First-principles data

Crystal, Space group, System, Method, Remark, Result
germanium diiodide, R-3m, "gap: HSE06, wavelength: 248, period: 100, width: 30, height: 150", "Meep, on r2SCAN with the gap of HSE06", -, wire-grid extinction ratio at 248 nm 34.4 dB; wire-grid transmittance at 248 nm 50 %
LiZr3TaN6, C2, -, "Meep, on r2SCAN with the gap of HSE06", -, wire-grid extinction ratio at 248 nm 54.3 dB; wire-grid transmittance at 248 nm 41 %
Bi2O2S, Pnnm, "gap: HSE06, wavelength: 248, period: 100, width: 30, height: 150", an index that was given by hand, with an index that was given by hand, wire-grid extinction ratio at 248 nm 35.3 dB; wire-grid transmittance at 248 nm 44 %; film's refractive index n at 248 nm 2.40; film's extinction coefficient k at 248 nm 1.67
AgAuIn2Te2Se2, C2, -, "Meep, on r2SCAN+rVV10", -, wire-grid extinction ratio at 248 nm 39.9 dB; wire-grid transmittance at 248 nm 43 %
ThIr2CdBi2, P-4m2, -, "Meep, on r2SCAN+rVV10", -, wire-grid extinction ratio at 248 nm 35.0 dB; wire-grid transmittance at 248 nm 45 %
Ta2Nb2C3S2, R-3m, -, "Meep, on r2SCAN+D4", -, wire-grid extinction ratio at 248 nm 42.9 dB; wire-grid transmittance at 248 nm 41 %
YPt2CdBi2, I-42d, -, "Meep, on r2SCAN+rVV10", -, wire-grid extinction ratio at 248 nm 32.4 dB; wire-grid transmittance at 248 nm 44 %
sulvanite-type copper tantalum telluride, -, -, "Meep, on r2SCAN with the gap of HSE06", -, wire-grid extinction ratio at 248 nm 32.9 dB; wire-grid transmittance at 248 nm 45 %
lead(II) oxide, P4/nmm, "gap: HSE06, wavelength: 248, period: 100, width: 30, height: 225", "Meep, on r2SCAN with the gap of HSE06", -, wire-grid extinction ratio at 248 nm 61.3 dB; wire-grid transmittance at 248 nm 25 %
Tc3H, R-3c, -, "Meep, on r2SCAN", -, wire-grid extinction ratio at 248 nm 30.2 dB; wire-grid transmittance at 248 nm 65 %
Cs4MgZn5Te8, P-42m, -, "Meep, on r2SCAN with the gap of HSE06", -, wire-grid extinction ratio at 248 nm 51.5 dB; wire-grid transmittance at 248 nm 41 %
half-Heusler ScPtSb, -, -, "Meep, on r2SCAN+rVV10 with the gap of HSE06", -, wire-grid extinction ratio at 248 nm 33.2 dB; wire-grid transmittance at 248 nm 44 %
ScTaNbO2N3, Cmc21, -, "Meep, on r2SCAN with the gap of HSE06", -, wire-grid extinction ratio at 248 nm 41.1 dB; wire-grid transmittance at 248 nm 42 %
delafossite CuCoO2, R-3m, "gap: HSE06, wavelength: 248, period: 100, width: 30, height: 150", an index that was given by hand, with an index that was given by hand, wire-grid extinction ratio at 248 nm 56.6 dB; wire-grid transmittance at 248 nm 41 %; film's refractive index n at 248 nm 2.78; film's extinction coefficient k at 248 nm 1.65
ZrNb2ON4, Cmc2_1, "gap: HSE06, wavelength: 248, period: 100, width: 30, height: 150", "Meep, on r2SCAN with the gap of HSE06", -, wire-grid extinction ratio at 248 nm 51.9 dB; wire-grid transmittance at 248 nm 40 %
Ni2PdPtO6, R3, "gap: G0W0, wavelength: 248, period: 100, width: 30, height: 150", "Meep, on r2SCAN+U with the gap of VASP's G0W0 from r2SCAN", -, wire-grid extinction ratio at 248 nm 40.7 dB; wire-grid transmittance at 248 nm 42 %